First-principles data

Task: estimate the DFT (PBEsol) result for CsLa2CuTeS3 [Cmcm] (element: Cu).
Answer: minimum phonon frequency over Γ-point optical modes and cell-doubling zone-boundary modes (PBEsol) 24 cm⁻¹

Task: estimate the DFT (PBEsol) result for KLa2CuTeS3 [Cmcm].
Answer: minimum phonon frequency over Γ-point optical modes and cell-doubling zone-boundary modes (PBEsol) -7 cm⁻¹

Q: What does DFT (PBEsol) give for RbLa2CuTeSe3 [Cmcm] (element: Rb)?
A: The minimum phonon frequency over Γ-point optical modes and cell-doubling zone-boundary modes (PBEsol) is 19 cm⁻¹.

Q: What does DFT (PBEsol) give for CsYCdSe3 [Cmcm] (element: Cs)?
A: The minimum phonon frequency over Γ-point optical modes and cell-doubling zone-boundary modes (PBEsol) is 18 cm⁻¹.